Calculated properties

Compound & Case & Method & Quartet-state electronic energy with respect to the doublet state [eV] \\
\hline
gaseous Co(acac)(C2H4)⁻ & doublet, anion of: (acetylacetonato)(ethylene)cobalt & PBE0-D3(BJ)//ωB97X-D3(BJ) & 0.12 \\